formula  space group  theory  E_g (HSE06+SOC) [eV]  E_inv (HSE06, negative for inverted bands) [eV]
BiGeTe3  R-3  HSE06 with spin-orbit coupling  0.11  -0.11